Si–O scission by 2 HF(aq) in the Si(OH)<sub>3</sub>-OSiH<sub>3</sub> cluster representing SiO<sub>2</sub> (3 further explicit waters, etchant at 1 mol/L, its parts already together, associative path) was studied in PBE0-D3(BJ)/SMD//B3LYP-D4 (remark: this method missed its lab check), where its effective activation Gibbs energy at 25 °C (maximum rise above the lowest preceding minimum, reactants included) equals 60.8 kJ mol⁻¹ and its log10(k<sub>Eyring</sub>/s⁻¹) per bond at 25 °C with 1 mol/L pre-associated etchant equals 2.1.
the aqueous cleavage of the Si-H bond of Si-H on the dimer of a nine-atom cage cut from Si(100) and capped with H (a cluster model of silicon) by HF (3 further explicit waters, etchant at 1 mol/L, direct path with no adduct) was studied in LC-ωPBE-D3(BJ)/SMD//B3LYP-D4 (remark: this method missed its lab check), where its effective activation Gibbs energy at 25 °C (maximum rise above the lowest preceding minimum, reactants included) equals 129.2 kJ mol⁻¹ and its per-bond log10 TST rate (rate in s⁻¹) for 1 M etchant at T = 25 °C equals -9.8.
Ga–N bond cleavage in Ga(OH)<sub>2</sub>(H<sub>2</sub>O)-NHGa(OH)<sub>2</sub>(H<sub>2</sub>O) (a cluster model of GaN) by F⁻ in aqueous solution (3 further explicit waters, etchant at 1 mol/L, a path on which the metal first binds the new group) was studied in LC-ωPBE-D3(BJ)/SMD//B3LYP-D4 (remark: this method missed its lab check; the metal has fewer neighbors than in many solids, so may react far more easily than its film; the metal may hold too few waters; ωB97M-V's barriers on metals are below measured ones; forms with a further bridge, which can be much lower, were left out), where its effective activation Gibbs energy at 25 °C (maximum rise above the lowest preceding minimum, reactants included) equals 55.9 kJ mol⁻¹ and its per-bond log10 TST rate (rate in s⁻¹) for 1 M etchant at T = 25 °C equals 3.0.
the oxidation of the Ge–Si bond in the SiGe cluster model GeH<sub>2</sub>(SiH<sub>3</sub>)-SiH<sub>3</sub> by HO<sub>2</sub>⁻ in water (no further explicit waters, etchant at 1 mol/L, multistep oxidation) was studied in ωB97M-V/SMD//B3LYP-D4 (remark: this method missed its lab check; with so few waters the separated reactants lie too high, so the etchant seems too reactive; ωB97M-V's barriers for Ge and SiGe are far above those from measured etch rates), where its Gibbs free energy of activation ΔG‡ at 25 °C for the greatest climb from the reactants or any previously reached minimum (whether or not on the path) equals 35.1 kJ mol⁻¹ and its per-bond log10 TST rate (rate in s⁻¹) for 1 M etchant at T = 25 °C equals 6.6.
Within r2SCAN-D4/SMD//B3LYP-D4, F⁻-mediated hydrolysis of the Si–O linkage in the SiO<sub>2</sub> model compound SiF<sub>3</sub>-OSi(OH)<sub>3</sub> under aqueous conditions (3 further explicit waters, etchant at 1 mol/L, an alternative to the lowest path found, associative path) (remark: this method missed its lab check) is found to have an effective activation Gibbs energy at 25 °C (maximum rise above the lowest preceding minimum, reactants included) of 67.8 kJ mol⁻¹.
the oxidation of the Si-Si bond in the silicon cluster model Si(SiH<sub>3</sub>)(OH)<sub>2</sub>-SiH<sub>3</sub> by H<sub>2</sub>SO<sub>5</sub> in aqueous solution (3 further explicit waters, etchant at 1 mol/L, its parts already together, one-step oxidation) was studied in ωB97M-V/C-PCM//B3LYP-D4 (remark: this method missed its lab check; B3LYP-D4 and ωB97M-V disagree, so the saddle may be misplaced), where its effective activation Gibbs energy at 25 °C (maximum rise above the lowest preceding minimum, reactants included) equals 122.0 kJ mol⁻¹ and its log10(k<sub>Eyring</sub>/s⁻¹) per bond at 25 °C with 1 mol/L pre-associated etchant equals -8.6.
Within PBE0-D3(BJ)/SMD//B3LYP-D4, the aqueous oxidation of the Ge-Sn bond of GeF3-SnH3 (a cluster model of GeSn) by H2O2 (3 further explicit waters, etchant at 1 mol/L, multistep oxidation) (remark: this method missed its lab check) is found to have a Gibbs free energy of activation ΔG‡ at 25 °C for the greatest climb from the reactants or any previously reached minimum (whether or not on the path) of 89.9 kJ mol⁻¹ and a per-bond log10 TST rate (rate in s⁻¹) for 1 M etchant at T = 25 °C of -3.0.
Within ωB97M-V/SMD//B3LYP-D4, the aqueous cleavage of the Ge-O bond of Ge(OH)3-OSiH3 (a cluster model of SiGe's oxide) by water (helped by NH3) (3 further explicit waters, etchant at 1 mol/L, associative path) (remark: this method missed its lab check) is found to have an effective activation Gibbs energy at 25 °C (maximum rise above the lowest preceding minimum, reactants included) of 41.4 kJ mol⁻¹, a per-bond log10 TST rate (rate in s⁻¹) for 1 M etchant at T = 25 °C of 5.5 and a log_10 of the second-order transition-state theory rate constant per bond in M⁻¹ s⁻¹ (25 °C, dilute limit) of 5.5.
Si–N bond cleavage in the silicon oxynitride cluster model Si(OSiH<sub>3</sub>)<sub>2</sub>(OH)-NHSiH<sub>3</sub> by HF together with H<sub>3</sub>O⁺ in aqueous solution (3 further explicit waters, etchant at 1 mol/L, its parts already together, associative path) was studied in LC-ωPBE-D3(BJ)/SMD//B3LYP-D4 (remark: this method missed its lab check; ωB97M-V's Si-N barriers are far below those from measured etch rates), where its effective activation Gibbs energy at 25 °C (maximum rise above the lowest preceding minimum, reactants included) equals 32.1 kJ mol⁻¹ and its log10(k<sub>Eyring</sub>/s⁻¹) per bond at 25 °C with 1 mol/L pre-associated etchant equals 7.2.
the breaking of the Si-C bond in a cluster model of SiC or SiCO, SiF<sub>3</sub>-CH<sub>2</sub>SiH<sub>3</sub>, by H2O in the aqueous phase (3 further explicit waters, in pure water, associative path) was studied in DLPNO-CCSD(T)/CBS//B3LYP-D4 plus ωB97M-V/SMD solvation (remark: this method missed its lab check), where its effective activation Gibbs energy at 25 °C (maximum rise above the lowest preceding minimum, reactants included) equals 164.6 kJ mol⁻¹ and its log10 of the Eyring rate constant per bond (s⁻¹) in pure water at 25 °C equals -16.1.
Within DLPNO-CCSD(T)/CBS//B3LYP-D4 plus ωB97M-V/SMD solvation, the aqueous cleavage of the Si-Si bond of SiH(SiH3)F-SiH3 (a cluster model of silicon) by water (3 further explicit waters, in pure water, an alternative to the lowest path found, associative path) (remark: this method missed its lab check) is found to have an effective activation Gibbs energy at 25 °C (maximum rise above the lowest preceding minimum, reactants included) of 111.5 kJ mol⁻¹.
Within ωB97M-V/SMD//B3LYP-D4, the aqueous cleavage of the Hf-N bond of Hf(NH2)3-NHHf(NH2)3 (a cluster model of a nitrogen-rich nitride of Hf) by HF with H3O⁺ (3 further explicit waters, etchant at 1 mol/L, its parts already together, a path on which the metal first binds the new group) (remark: this method missed its lab check; the metal has fewer neighbors than in many solids, so may react far more easily than its film; the metal may hold too few waters; ωB97M-V's barriers on metals are below measured ones; forms with a further bridge, which can be much lower, were left out) is found to have an effective activation Gibbs energy at 25 °C (maximum rise above the lowest preceding minimum, reactants included) of 44.1 kJ mol⁻¹ and a log10(k<sub>Eyring</sub>/s⁻¹) per bond at 25 °C with 1 mol/L pre-associated etchant of 5.1.
the aqueous cleavage of the Si-C bond of Si(OH)3-CH2OH (a cluster model of a low-k film, as made or after a plasma) by water (3 further explicit waters, in pure water, associative path) was studied in LC-ωPBE-D3(BJ)/SMD//B3LYP-D4 (remark: this method missed its lab check), where its effective activation Gibbs energy at 25 °C (maximum rise above the lowest preceding minimum, reactants included) equals 182.6 kJ mol⁻¹ and its log10 of the Eyring rate constant per bond (s⁻¹) in pure water at 25 °C equals -19.2.
Within PBE0-D3(BJ)/SMD//B3LYP-D4, splitting of Si(OSiH<sub>3</sub>)<sub>3</sub>–CH<sub>3</sub> (a cluster mimicking low-k organosilica) at the Si–C bond by HF<sub>2</sub>⁻ under aqueous conditions (3 further explicit waters, etchant at 1 mol/L, associative path) (remark: this method missed its lab check) is found to have an effective activation Gibbs energy at 25 °C (maximum rise above the lowest preceding minimum, reactants included) of 167.3 kJ mol⁻¹ and a per-bond log10 TST rate (rate in s⁻¹) for 1 M etchant at T = 25 °C of -16.5.
OH⁻-induced Si–H bond rupture in SiH(SiH<sub>3</sub>)<sub>2</sub>-H (a molecular model of silicon) in aqueous media (2 further explicit waters, etchant at 1 mol/L, an alternative to the lowest path found, associative path) was studied in DLPNO-CCSD(T)/CBS//B3LYP-D4 plus ωB97M-V/SMD solvation (remark: this method missed its lab check), where its effective activation Gibbs energy at 25 °C (maximum rise above the lowest preceding minimum, reactants included) equals 77.5 kJ mol⁻¹.
the aqueous cleavage of the Si-O bond of Si(OH)2F-OSiH3 (a cluster model of SiO2) by OH⁻ (no further explicit waters, etchant at 1 mol/L, associative path) was studied in DLPNO-CCSD(T)/CBS//B3LYP-D4 plus ωB97M-V/SMD solvation (remark: this method missed its lab check; with so few waters the separated reactants lie too high, so the etchant seems too reactive), where its effective activation Gibbs energy at 25 °C (maximum rise above the lowest preceding minimum, reactants included) equals 57.5 kJ mol⁻¹ and its per-bond log10 TST rate (rate in s⁻¹) for 1 M etchant at T = 25 °C equals 2.7.